{"compound": "NiMnN2", "space_group": "I-42d, no. 122", "system": "substitutional Cu impurity at the Ni site (Cu_{Ni}), 1-in-8 replacement", "method": "TM", "density of states within about 0.4 eV of the Fermi level [states/eV per atom]": 0.699}
{"compound": "Al4Ni3Co", "space_group": "P4/mmm, no. 123", "system": "substitutional Au impurity at the Co site (Au_{Co}), 1-in-8 replacement", "method": "mBEEF", "density of states within about 0.4 eV of the Fermi level [states/eV per atom]": 0.371, "spin polarisation near the Fermi level [%]": -3.26, "net spin moment of the cell [μB]": 9.101, "largest spin moment on one atom [μB]": 1.247}
{"compound": "Hf2FeIr2CuGa2", "space_group": "P-4m2", "method": "PBEsol", "density of states within about 0.4 eV of the Fermi level [states/eV per atom]": 0.483, "spin polarisation near the Fermi level [%]": 21.45, "largest spin moment on one atom [μB]": 0.466}
{"compound": "Al4Fe3", "space_group": "C2/m, no. 12", "system": "substitutional Au impurity at the Fe site (Au_{Fe}) (next to 8 Al and 4 Fe), doped with 11.1% gold", "method": "PBEsol", "density of states within about 0.4 eV of the Fermi level [states/eV per atom]": 0.593, "spin polarisation near the Fermi level [%]": -35.58, "net spin moment of the cell [μB]": 12.81, "largest spin moment on one atom [μB]": 1.779}
{"compound": "Y2Sc4As3Te3", "space_group": "P-1", "method": "WC", "density of states within about 0.4 eV of the Fermi level [states/eV per atom]": 0.459}
{"compound": "Y8Si3Te3Se", "space_group": "R-3m, no. 166", "method": "SG4", "density of states within about 0.4 eV of the Fermi level [states/eV per atom]": 0.421}
{"compound": "FeMoV6", "space_group": "Pm-3, no. 200", "system": "neutral Fe vacancy (Vac_{Fe}), cell size N_atoms = 32", "method": "PBEsol", "density of states within about 0.4 eV of the Fermi level [states/eV per atom]": 1.213}
{"compound": "ordered InAs0.25Sb0.75", "space_group": "P3m1, no. 156", "system": "neutral Sb vacancy (V_{Sb}) (site 1 of 3), cell size N_atoms = 32", "method": "HSE06", "density of states within about 0.4 eV of the Fermi level [states/eV per atom]": 0.087}
{"compound": "SrMg8Zn4", "space_group": "C2/m", "system": "neutral Mg vacancy (12-fold site), 26-atom cell", "method": "HISS", "density of states within about 0.4 eV of the Fermi level [states/eV per atom]": 0.335}
{"compound": "L12 PtFe3", "system": "substitutional W impurity at the Pt site (W_{Pt}), 1-in-8 replacement", "method": "r2SCAN", "density of states within about 0.4 eV of the Fermi level [states/eV per atom]": 0.901, "spin polarisation near the Fermi level [%]": -63.43, "net spin moment of the cell [μB]": 71.71, "largest spin moment on one atom [μB]": 3.073}
{"compound": "AgAuLa6", "space_group": "C2/m, no. 12", "system": "substitutional Pt impurity at the Ag site (Pt_{Ag}), 1-in-4 replacement", "method": "mBEEF", "density of states within about 0.4 eV of the Fermi level [states/eV per atom]": 1.061}
{"compound": "TaWVC3", "space_group": "P3m1, no. 156", "system": "substitutional Sn impurity at the vanadium site (Sn_{V}), 1-in-4 replacement", "method": "HSE06", "density of states within about 0.4 eV of the Fermi level [states/eV per atom]": 0.286}
{"compound": "Sn2Au9Ca3", "space_group": "C2/m, no. 12", "method": "SG4", "density of states within about 0.4 eV of the Fermi level [states/eV per atom]": 0.382}
{"compound": "Nb7B6S", "space_group": "P-1, no. 2", "system": "far configuration", "method": "r2SCAN+SOC", "density of states within about 0.4 eV of the Fermi level [states/eV per atom]": 0.363}
{"compound": "Al3Pt4ScLa2", "space_group": "P-4m2, no. 115", "system": "neutral Pt vacancy (V_{Pt}) (site 3 of 3), cell size N_atoms = 30", "method": "HSEsol", "density of states within about 0.4 eV of the Fermi level [states/eV per atom]": 0.565}
{"compound": "Zr2TaNbTe8", "space_group": "P-3m1", "system": "neutral Zr vacancy, 36-atom cell", "method": "HSE06+D3(BJ)", "density of states within about 0.4 eV of the Fermi level [states/eV per atom]": 0.445}
{"compound": "Sn2ScLa9", "space_group": "P4/mmm, no. 123", "system": "neutral interstitial H atom (H_{i}), cell size N_atoms = 24", "method": "TM", "density of states within about 0.4 eV of the Fermi level [states/eV per atom]": 1.179}
{"compound": "Bi4ScZr3Cd4", "space_group": "I-42m, no. 121", "method": "BEEF-vdW", "density of states within about 0.4 eV of the Fermi level [states/eV per atom]": 0.602, "energy of mixing from CdScBi and CdZrBi in the P4/nmm structure [meV/atom]": 16.05}
{"compound": "Zn5NiPd", "space_group": "P4/mmm, no. 123", "system": "substitutional Pt impurity at the Ni site (Pt_{Ni}), 1-in-4 replacement", "method": "r2SCAN", "density of states within about 0.4 eV of the Fermi level [states/eV per atom]": 0.305}
{"compound": "Al3Fe3Mn2", "space_group": "Immm, no. 71", "method": "r2SCAN", "density of states within about 0.4 eV of the Fermi level [states/eV per atom]": 0.756}
{"compound": "Al6Co5", "space_group": "C2/m, no. 12", "system": "substitutional Cd impurity at the Al site (Cd_{Al}) (12-fold site), 1-in-18 replacement", "method": "PBEsol", "density of states within about 0.4 eV of the Fermi level [states/eV per atom]": 0.491}
{"compound": "Ag5MgCa4", "space_group": "P4/mmm, no. 123", "system": "substitutional Sn impurity at the Mg site (Sn_{Mg}), 1-in-4 replacement", "method": "BEEF-vdW", "density of states within about 0.4 eV of the Fermi level [states/eV per atom]": 0.551}
{"compound": "ScHfRuIr", "space_group": "Imm2", "method": "LDA", "density of states within about 0.4 eV of the Fermi level [states/eV per atom]": 0.339}
{"compound": "AuSb2F12", "space_group": "P-1, no. 2", "system": "neutral F vacancy (V_{F}) (site 4 of 6), cell size N_atoms = 30", "method": "r2SCAN+D3(BJ)", "remark": "doubtful: the average over energy may be far from the value at the Fermi level itself, and can even change the other way", "density of states within about 0.4 eV of the Fermi level [states/eV per atom]": 0.200}
{"compound": "PtTe2", "space_group": "P-3m1, no. 164", "system": "substitutional Re impurity at the Pt site (Re_{Pt}), 1-in-9 replacement", "method": "PBEsol", "density of states within about 0.4 eV of the Fermi level [states/eV per atom]": 0.430}
{"compound": "Ti2Te3", "space_group": "R-3, no. 148", "system": "neutral Ti vacancy (V_{Ti}) (8-fold site), cell size N_atoms = 30", "method": "PBEsol", "density of states within about 0.4 eV of the Fermi level [states/eV per atom]": 0.682}
{"compound": "Bi3Sn2Cd2Sb", "space_group": "C2, no. 5", "method": "PBEsol", "density of states within about 0.4 eV of the Fermi level [states/eV per atom]": 0.141, "energy of mixing from CdSnBi2 and CdSnSb2 in the I-42d structure [meV/atom]": -0.484}
{"compound": "HfNbNiSi2", "space_group": "C2/m", "method": "HSE06", "density of states within about 0.4 eV of the Fermi level [states/eV per atom]": 0.363}
{"compound": "Ti4VAl2C3", "space_group": "R3m", "system": "N substituting for C (site 2 of 3), 1 in 12", "method": "PBEsol", "density of states within about 0.4 eV of the Fermi level [states/eV per atom]": 0.398}
{"compound": "ZnAu3Sc2Mg2", "space_group": "P-4m2, no. 115", "system": "neutral Au vacancy (V_{Au}) (site 3 of 3), cell size N_atoms = 32", "method": "r2SCAN", "density of states within about 0.4 eV of the Fermi level [states/eV per atom]": 0.499}
{"compound": "Al8NiSc2", "space_group": "P4/mmm, no. 123", "system": "substitutional Lu impurity at the Sc site (Lu_{Sc}), 1-in-8 replacement", "method": "HSE12", "density of states within about 0.4 eV of the Fermi level [states/eV per atom]": 0.247}
{"compound": "Zn5Y2Si", "space_group": "P21/m, no. 11", "method": "PBEsol", "density of states within about 0.4 eV of the Fermi level [states/eV per atom]": 0.366}